Relaxed structures from a DFT study of Se on N's site at the threading edge (a-type) dislocation in AlN (P63mc)

They can include metastable forms and reference structures, such as a clean host or a free molecule. Learned potentials proposed many of the starting structures, and made any amorphous part.

The defect in the dipole's cell (Al340N339Se, charge +1), relaxed in r2SCAN:
680
Lattice="26.4386 0 -0.0002 1.6211 26.9622 -0.0001 0 0 9.9566" pbc="T T T"
Al 5.986 14.197 0
Al 8.986 14.269 -0.001
Al 4.446 16.867 0.011
Al 10.502 16.97 0.01
Al 20.934 19.045 -0.001
Al 23.441 19.026 0.001
Al 2.79 19.519 0.004
Al 12.09 19.648 0.002
Al 20.382 21.894 0.013
Al 23.93 21.869 0.007
Al 7.373 22.34 0.007
N 8.982 9.048 1.821
N 22.188 16.236 1.838
N 7.463 16.932 1.802
N 5.837 19.663 1.803
N 9.026 19.708 1.804
N 18.92 0.213 1.897
N 22.184 0.186 1.896
N 15.628 0.348 1.898
N 25.473 0.269 1.896
N 2.364 0.421 1.897
N 12.307 0.543 1.899
N 5.695 0.586 1.899
N 9 0.648 1.901
N 20.567 2.838 1.892
N 0.638 2.94 1.894
N 17.325 2.909 1.894
N 23.805 2.851 1.892
N 3.956 3.099 1.896
N 14.038 3.062 1.897
N 7.323 3.296 1.9
N 10.682 3.276 1.9
N 19.007 5.526 1.889
N 22.188 5.492 1.887
N 25.379 5.534 1.89
N 15.804 5.637 1.895
N 2.166 5.652 1.895
N 12.528 5.839 1.904
N 5.463 5.862 1.904
N 8.982 6.237 1.93
N 20.659 8.193 1.879
N 23.725 8.193 1.879
N 17.614 8.287 1.88
N 26.778 8.289 1.881
N 3.335 8.471 1.879
N 14.626 8.463 1.879
N 11.753 8.73 1.857
N 6.207 8.751 1.856
N 22.192 10.887 1.87
N 19.21 10.956 1.872
N 25.175 10.953 1.872
N 1.68 11.141 1.877
N 16.271 11.142 1.876
N 4.584 11.374 1.872
N 13.369 11.373 1.873
N 7.484 11.611 1.861
N 10.479 11.607 1.858
N 20.716 13.61 1.861
N 23.664 13.605 1.861
N 17.808 13.818 1.872
N 26.576 13.808 1.873
N 3.049 14.041 1.88
N 14.9 14.044 1.876
N 5.979 14.227 1.881
N 11.974 14.242 1.876
N 8.981 14.295 1.88
N 19.332 16.475 1.864
N 25.047 16.456 1.864
N 1.506 16.706 1.879
N 16.435 16.719 1.877
N 4.46 16.895 1.901
N 13.49 16.897 1.881
N 10.484 16.993 1.901
N 20.902 19.136 1.852
N 23.473 19.121 1.852
N 18.078 19.378 1.874
N 26.286 19.356 1.873
N 2.816 19.528 1.889
N 15.113 19.546 1.881
N 12.075 19.651 1.891
N 23.924 21.84 1.904
N 20.404 21.859 1.905
N 17.042 22.092 1.898
N 27.303 22.054 1.898
N 4.134 22.222 1.9
N 7.374 22.301 1.913
N 10.592 22.332 1.899
N 13.795 22.252 1.895
N 22.167 24.479 1.901
N 25.486 24.548 1.901
N 18.849 24.592 1.902
N 2.384 24.725 1.896
N 15.525 24.794 1.898
N 5.702 24.874 1.899
N 12.245 24.936 1.896
N 8.978 24.957 1.899
Al 7.443 18.772 1.981
Al 22.18 20.666 2.37
Al 25.7 21.088 2.449
Al 18.934 2.02 2.472
Al 22.185 1.993 2.472
Al 25.453 2.07 2.473
Al 2.324 2.219 2.474
Al 15.658 2.153 2.473
Al 5.667 2.394 2.475
Al 12.334 2.352 2.475
Al 9.001 2.467 2.475
Al 20.589 4.636 2.474
Al 23.79 4.647 2.474
Al 0.576 4.735 2.476
Al 17.383 4.707 2.475
Al 3.851 4.889 2.478
Al 14.134 4.857 2.478
Al 7.222 5.092 2.496
Al 10.792 5.067 2.502
Al 19.106 7.321 2.477
Al 22.191 7.286 2.476
Al 25.281 7.328 2.477
Al 1.907 7.443 2.481
Al 16.053 7.431 2.48
Al 4.901 7.627 2.483
Al 13.065 7.609 2.483
Al 7.721 7.926 2.49
Al 10.233 7.908 2.488
Al 20.682 9.981 2.475
Al 23.701 9.981 2.475
Al 17.687 10.08 2.477
Al 26.7 10.081 2.478
Al 3.21 10.265 2.477
Al 14.744 10.262 2.476
Al 6.113 10.52 2.475
Al 11.847 10.506 2.473
Al 8.982 10.744 2.473
Al 19.211 12.737 2.473
Al 22.188 12.662 2.471
Al 25.169 12.733 2.474
Al 1.657 12.934 2.477
Al 16.289 12.938 2.474
Al 4.565 13.155 2.476
Al 13.382 13.161 2.476
Al 7.495 13.355 2.482
Al 10.471 13.353 2.478
Al 20.702 15.371 2.469
Al 23.669 15.364 2.47
Al 17.815 15.609 2.472
Al 26.562 15.595 2.474
Al 3.028 15.831 2.484
Al 14.914 15.837 2.476
Al 5.983 16 2.473
Al 11.974 16.014 2.486
Al 8.976 16.065 2.474
Al 22.182 17.964 2.451
Al 24.946 18.237 2.465
Al 19.42 18.26 2.465
Al 1.379 18.498 2.475
Al 16.545 18.515 2.475
Al 4.374 18.689 2.473
Al 13.571 18.683 2.476
Al 10.525 18.784 2.473
Al 18.636 21.115 2.45
Al 2.548 21.305 2.468
Al 15.369 21.322 2.468
Al 5.769 21.43 2.465
Al 12.176 21.441 2.474
Al 8.997 21.476 2.468
Al 23.836 23.642 2.463
Al 20.49 23.661 2.464
Al 27.195 23.842 2.47
Al 17.142 23.884 2.47
Al 4.071 24.016 2.471
Al 13.856 24.047 2.473
Al 7.356 24.107 2.48
Al 10.61 24.131 2.472
Al 22.168 26.299 2.47
Al 18.874 26.404 2.471
Al 25.461 26.358 2.471
Al 2.346 26.521 2.473
Al 15.556 26.599 2.472
Al 5.679 26.677 2.474
Al 12.259 26.742 2.473
Al 8.979 26.765 2.474
N 7.69 7.834 4.342
N 10.266 7.821 4.342
N 8.983 10.715 4.332
N 20.689 15.341 4.344
N 23.679 15.335 4.344
N 22.177 17.904 4.308
N 19.415 18.224 4.344
N 24.943 18.199 4.342
Se 7.443 18.775 4.31
N 18.933 2.039 4.383
N 22.187 2.012 4.382
N 25.455 2.096 4.382
N 2.327 2.247 4.384
N 15.653 2.176 4.386
N 5.67 2.421 4.39
N 12.327 2.38 4.39
N 8.999 2.491 4.391
N 20.591 4.647 4.377
N 17.386 4.719 4.38
N 23.79 4.662 4.377
N 0.573 4.752 4.379
N 3.846 4.911 4.385
N 14.137 4.875 4.385
N 7.234 5.122 4.393
N 10.768 5.103 4.393
N 19.111 7.318 4.368
N 22.191 7.287 4.368
N 25.277 7.328 4.369
N 1.891 7.434 4.368
N 16.067 7.421 4.368
N 4.868 7.601 4.363
N 13.097 7.582 4.363
N 20.679 9.972 4.362
N 23.703 9.973 4.362
N 17.681 10.064 4.364
N 26.706 10.067 4.364
N 3.213 10.243 4.365
N 14.739 10.241 4.365
N 6.115 10.492 4.356
N 11.846 10.475 4.355
N 22.188 12.646 4.355
N 19.197 12.717 4.357
N 25.181 12.714 4.358
N 1.67 12.914 4.366
N 16.274 12.916 4.364
N 4.566 13.121 4.363
N 13.37 13.14 4.365
N 7.502 13.332 4.362
N 10.478 13.318 4.353
N 17.802 15.585 4.359
N 26.574 15.572 4.36
N 3.037 15.816 4.373
N 14.904 15.817 4.368
N 5.959 15.936 4.373
N 9.007 16.003 4.373
N 11.966 16.002 4.372
N 1.352 18.478 4.366
N 16.556 18.496 4.368
N 4.315 18.684 4.384
N 13.594 18.67 4.371
N 10.583 18.782 4.383
N 22.182 20.721 4.42
N 18.647 21.121 4.394
N 25.687 21.096 4.395
N 2.535 21.318 4.391
N 15.378 21.33 4.388
N 5.732 21.494 4.391
N 9.03 21.539 4.39
N 12.182 21.451 4.388
N 20.488 23.686 4.39
N 23.836 23.665 4.39
N 17.139 23.906 4.388
N 27.195 23.868 4.387
N 4.064 24.06 4.383
N 7.358 24.125 4.389
N 13.854 24.067 4.386
N 10.618 24.169 4.382
N 22.167 26.319 4.388
N 18.869 26.427 4.388
N 25.463 26.382 4.386
N 2.347 26.556 4.385
N 15.549 26.624 4.388
N 5.683 26.705 4.387
N 8.979 26.789 4.388
N 12.257 26.77 4.387
Al 12.543 5.844 4.939
Al 5.447 5.87 4.938
Al 8.982 6.289 4.861
Al 8.983 8.983 4.942
Al 18.918 0.238 4.961
Al 22.183 0.213 4.961
Al 25.471 0.305 4.962
Al 15.626 0.377 4.961
Al 2.363 0.459 4.962
Al 5.697 0.619 4.961
Al 12.307 0.574 4.961
Al 9.002 0.676 4.96
Al 17.326 2.93 4.96
Al 20.568 2.858 4.96
Al 23.804 2.874 4.96
Al 0.635 2.968 4.959
Al 3.954 3.129 4.958
Al 14.039 3.087 4.958
Al 7.324 3.324 4.952
Al 10.682 3.305 4.952
Al 19.012 5.535 4.959
Al 22.188 5.503 4.959
Al 25.374 5.546 4.958
Al 15.816 5.646 4.955
Al 2.153 5.663 4.955
Al 20.659 8.19 4.962
Al 23.723 8.191 4.962
Al 17.618 8.278 4.963
Al 26.773 8.281 4.963
Al 14.635 8.444 4.963
Al 3.325 8.451 4.964
Al 6.21 8.709 4.957
Al 11.752 8.689 4.956
Al 19.204 10.94 4.964
Al 22.19 10.875 4.963
Al 25.179 10.938 4.964
Al 1.685 11.118 4.965
Al 16.265 11.119 4.963
Al 4.589 11.336 4.967
Al 13.363 11.344 4.963
Al 7.495 11.566 4.967
Al 10.477 11.56 4.965
Al 20.708 13.588 4.963
Al 23.667 13.583 4.963
Al 17.797 13.793 4.962
Al 26.582 13.783 4.964
Al 3.051 14.012 4.967
Al 14.892 14.017 4.965
Al 5.966 14.153 4.97
Al 9.009 14.222 4.967
Al 11.972 14.212 4.968
Al 22.184 16.203 4.958
Al 19.329 16.443 4.96
Al 25.043 16.425 4.961
Al 1.496 16.681 4.969
Al 16.436 16.695 4.966
Al 4.448 16.87 4.973
Al 13.498 16.876 4.971
Al 10.5 16.973 4.972
Al 20.931 19.045 4.978
Al 23.434 19.027 4.979
Al 26.232 19.33 4.974
Al 18.114 19.35 4.973
Al 2.736 19.522 4.972
Al 15.147 19.535 4.974
Al 12.144 19.651 4.971
Al 20.384 21.894 4.991
Al 23.927 21.869 4.986
Al 17.051 22.112 4.97
Al 27.282 22.082 4.972
Al 4.09 22.29 4.968
Al 7.374 22.337 4.97
Al 13.813 22.273 4.97
Al 10.631 22.399 4.967
Al 22.165 24.504 4.964
Al 18.845 24.62 4.965
Al 25.484 24.58 4.965
Al 2.373 24.771 4.966
Al 15.527 24.823 4.965
Al 5.7 24.913 4.966
Al 8.982 24.992 4.966
Al 12.256 24.974 4.965
Al 7.468 16.642 5.112
Al 5.584 19.801 5.114
Al 9.274 19.855 5.111
N 11.752 8.73 6.835
N 6.207 8.751 6.834
N 8.982 9.048 6.799
N 22.192 10.887 6.848
N 7.484 11.611 6.84
N 10.479 11.606 6.839
N 20.716 13.61 6.839
N 23.664 13.605 6.839
N 8.982 14.294 6.85
N 22.188 16.236 6.816
N 19.332 16.475 6.843
N 25.046 16.457 6.842
N 20.901 19.136 6.831
N 23.473 19.122 6.831
N 18.92 0.213 6.875
N 22.184 0.186 6.874
N 15.628 0.347 6.876
N 25.473 0.269 6.875
N 2.363 0.421 6.875
N 12.307 0.543 6.878
N 5.695 0.585 6.878
N 9.001 0.648 6.879
N 20.567 2.838 6.87
N 0.637 2.94 6.872
N 17.325 2.909 6.872
N 23.805 2.851 6.87
N 3.956 3.099 6.875
N 14.038 3.062 6.876
N 7.323 3.296 6.879
N 10.682 3.276 6.879
N 19.007 5.526 6.868
N 22.188 5.492 6.866
N 25.379 5.534 6.868
N 15.804 5.637 6.873
N 2.166 5.652 6.874
N 12.528 5.839 6.882
N 5.463 5.862 6.883
N 8.982 6.237 6.909
N 20.659 8.193 6.857
N 23.725 8.193 6.858
N 17.614 8.287 6.859
N 26.778 8.289 6.859
N 3.335 8.471 6.857
N 14.626 8.463 6.857
N 19.21 10.956 6.85
N 25.175 10.953 6.851
N 1.68 11.14 6.855
N 16.271 11.142 6.854
N 4.585 11.374 6.853
N 13.369 11.372 6.851
N 17.808 13.818 6.851
N 26.576 13.808 6.852
N 3.049 14.039 6.858
N 14.9 14.044 6.855
N 5.979 14.225 6.853
N 11.973 14.239 6.854
N 1.503 16.708 6.858
N 16.436 16.72 6.855
N 4.455 16.887 6.859
N 7.463 16.944 6.94
N 13.493 16.899 6.86
N 10.491 16.986 6.859
N 18.078 19.378 6.853
N 26.285 19.357 6.852
N 2.815 19.528 6.859
N 15.113 19.546 6.861
N 5.851 19.656 6.947
N 9.013 19.7 6.946
N 12.076 19.651 6.862
N 23.924 21.84 6.884
N 20.404 21.859 6.884
N 17.042 22.092 6.877
N 27.304 22.054 6.878
N 4.134 22.223 6.871
N 7.374 22.31 6.871
N 10.592 22.333 6.87
N 13.795 22.252 6.875
N 22.167 24.479 6.88
N 25.486 24.548 6.879
N 18.849 24.592 6.88
N 2.384 24.725 6.876
N 15.525 24.794 6.877
N 5.7 24.875 6.876
N 12.246 24.936 6.876
N 8.981 24.958 6.877
Al 22.188 12.662 7.45
Al 20.702 15.371 7.448
Al 23.668 15.364 7.448
Al 22.182 17.964 7.429
Al 24.946 18.236 7.444
Al 19.42 18.26 7.444
Al 22.18 20.666 7.35
Al 18.636 21.115 7.43
Al 25.7 21.088 7.43
Al 15.369 21.323 7.449
Al 23.836 23.642 7.442
Al 20.49 23.661 7.442
Al 27.195 23.842 7.45
Al 17.142 23.884 7.449
Al 22.168 26.299 7.448
Al 18.874 26.404 7.449
Al 25.461 26.357 7.45
Al 18.934 2.02 7.451
Al 22.185 1.993 7.451
Al 25.453 2.07 7.452
Al 2.324 2.219 7.453
Al 15.657 2.153 7.452
Al 5.667 2.394 7.453
Al 12.334 2.352 7.454
Al 9.001 2.467 7.453
Al 20.589 4.636 7.452
Al 23.79 4.647 7.453
Al 0.576 4.735 7.454
Al 17.383 4.707 7.453
Al 3.851 4.889 7.457
Al 14.134 4.857 7.457
Al 7.222 5.092 7.474
Al 10.792 5.067 7.48
Al 19.106 7.321 7.455
Al 22.191 7.286 7.454
Al 25.281 7.328 7.456
Al 1.907 7.443 7.459
Al 16.053 7.431 7.458
Al 4.901 7.627 7.462
Al 13.065 7.609 7.462
Al 7.721 7.926 7.47
Al 10.232 7.908 7.467
Al 20.682 9.981 7.453
Al 23.701 9.981 7.453
Al 17.687 10.08 7.455
Al 26.7 10.081 7.456
Al 3.21 10.265 7.457
Al 14.744 10.262 7.455
Al 6.113 10.52 7.456
Al 11.847 10.506 7.453
Al 8.982 10.743 7.453
Al 19.211 12.737 7.452
Al 25.169 12.733 7.453
Al 1.656 12.933 7.455
Al 16.289 12.938 7.453
Al 4.565 13.154 7.461
Al 13.382 13.16 7.455
Al 7.495 13.355 7.463
Al 10.47 13.352 7.462
Al 17.815 15.609 7.451
Al 26.56 15.596 7.453
Al 3.022 15.828 7.458
Al 14.916 15.837 7.455
Al 5.946 15.983 7.488
Al 9.014 16.049 7.487
Al 11.98 16.012 7.46
Al 1.377 18.499 7.459
Al 16.546 18.514 7.455
Al 4.343 18.658 7.482
Al 13.573 18.684 7.461
Al 7.443 18.771 7.465
Al 10.557 18.755 7.483
Al 2.55 21.304 7.451
Al 12.175 21.44 7.456
Al 5.776 21.472 7.48
Al 8.988 21.518 7.48
Al 4.07 24.017 7.455
Al 13.856 24.046 7.453
Al 7.356 24.113 7.454
Al 10.611 24.132 7.457
Al 2.347 26.521 7.452
Al 15.556 26.598 7.451
Al 5.678 26.678 7.452
Al 12.258 26.742 7.453
Al 8.98 26.766 7.453
N 19.11 7.318 9.347
N 22.191 7.287 9.347
N 25.277 7.328 9.347
N 1.892 7.436 9.346
N 16.066 7.421 9.346
N 4.869 7.603 9.341
N 13.096 7.583 9.341
N 7.689 7.837 9.321
N 10.264 7.823 9.321
N 20.679 9.972 9.34
N 23.703 9.973 9.341
N 17.68 10.064 9.342
N 26.708 10.068 9.343
N 3.216 10.248 9.345
N 14.737 10.242 9.344
N 6.117 10.498 9.335
N 11.841 10.481 9.335
N 8.98 10.721 9.31
N 22.188 12.647 9.333
N 19.196 12.717 9.336
N 25.183 12.714 9.336
N 1.675 12.915 9.344
N 16.272 12.917 9.342
N 4.582 13.141 9.347
N 13.365 13.141 9.343
N 7.502 13.348 9.339
N 10.459 13.34 9.337
N 20.689 15.342 9.322
N 23.681 15.336 9.322
N 17.801 15.586 9.338
N 26.577 15.574 9.339
N 14.901 15.819 9.346
N 11.964 16.002 9.349
N 22.182 17.904 9.286
N 19.415 18.225 9.323
N 24.954 18.2 9.321
N 16.547 18.497 9.348
N 18.933 2.038 9.362
N 22.188 2.011 9.361
N 25.457 2.093 9.361
N 2.327 2.246 9.363
N 15.653 2.175 9.364
N 5.671 2.42 9.368
N 12.325 2.378 9.369
N 8.999 2.489 9.369
N 20.591 4.647 9.355
N 17.386 4.719 9.358
N 23.79 4.661 9.355
N 0.573 4.752 9.357
N 3.847 4.911 9.363
N 14.136 4.875 9.364
N 7.234 5.123 9.371
N 10.768 5.104 9.372
N 3.04 15.815 9.351
N 5.962 15.981 9.352
N 9.004 16.048 9.35
N 1.38 18.484 9.35
N 4.355 18.657 9.356
N 13.567 18.676 9.355
N 7.442 18.77 9.405
N 10.543 18.756 9.356
N 22.182 20.721 9.398
N 18.644 21.121 9.373
N 25.694 21.095 9.373
N 2.552 21.31 9.369
N 15.372 21.329 9.366
N 12.167 21.442 9.365
N 5.777 21.469 9.366
N 8.985 21.513 9.364
N 20.487 23.686 9.368
N 23.838 23.665 9.368
N 17.138 23.905 9.366
N 27.2 23.864 9.366
N 4.076 24.034 9.367
N 7.357 24.124 9.367
N 10.607 24.142 9.366
N 13.85 24.062 9.365
N 22.167 26.318 9.366
N 18.869 26.427 9.366
N 25.465 26.379 9.365
N 2.352 26.548 9.364
N 15.548 26.622 9.366
N 5.683 26.702 9.366
N 8.98 26.785 9.366
N 12.253 26.762 9.366
Al 8.981 6.291 9.839
Al 18.917 0.237 9.939
Al 22.184 0.212 9.939
Al 25.474 0.301 9.94
Al 15.624 0.376 9.939
Al 2.364 0.457 9.941
Al 5.697 0.616 9.94
Al 12.305 0.57 9.939
Al 9.001 0.674 9.939
Al 17.326 2.93 9.938
Al 20.568 2.857 9.939
Al 23.805 2.873 9.938
Al 0.636 2.968 9.938
Al 3.954 3.128 9.936
Al 14.038 3.086 9.936
Al 7.324 3.324 9.931
Al 10.682 3.305 9.931
Al 19.012 5.535 9.937
Al 22.188 5.503 9.937
Al 25.374 5.546 9.936
Al 15.815 5.646 9.933
Al 2.154 5.664 9.933
Al 12.542 5.845 9.917
Al 5.447 5.871 9.916
Al 20.659 8.19 9.94
Al 23.724 8.191 9.94
Al 17.618 8.278 9.941
Al 26.773 8.282 9.941
Al 14.634 8.445 9.942
Al 3.326 8.454 9.942
Al 6.21 8.713 9.935
Al 11.751 8.693 9.934
Al 8.982 8.988 9.921
Al 19.203 10.941 9.942
Al 22.19 10.875 9.941
Al 25.18 10.938 9.942
Al 1.687 11.119 9.943
Al 16.264 11.12 9.942
Al 4.593 11.347 9.944
Al 13.361 11.345 9.942
Al 7.494 11.579 9.944
Al 10.47 11.573 9.942
Al 20.708 13.588 9.941
Al 23.669 13.583 9.942
Al 17.796 13.794 9.94
Al 26.585 13.784 9.942
Al 3.056 14.014 9.947
Al 14.889 14.018 9.943
Al 11.967 14.215 9.948
Al 22.186 16.203 9.937
Al 19.329 16.443 9.939
Al 25.046 16.425 9.94
Al 1.501 16.683 9.947
Al 16.434 16.696 9.945
Al 7.465 16.91 9.884
Al 13.494 16.878 9.95
Al 5.822 19.669 9.88
Al 9.036 19.715 9.879
Al 17.048 22.11 9.948
Al 27.294 22.076 9.949
Al 13.801 22.266 9.947
Al 22.165 24.503 9.942
Al 18.844 24.62 9.943
Al 25.487 24.577 9.943
Al 2.383 24.759 9.944
Al 15.524 24.82 9.943
Al 5.701 24.909 9.945
Al 8.982 24.987 9.945
Al 12.247 24.96 9.943
Al 26.248 19.33 9.952
Al 18.11 19.35 9.951
Al 15.132 19.535 9.951
Al 4.124 22.249 9.955
Al 10.599 22.354 9.955
